With PET-OMat-S (machine-learned potential), we obtain for GeSi2 in P-3m1 (-1.5% biaxial strain in the (0001) plane) a volume of 20.9 Å³ per atom.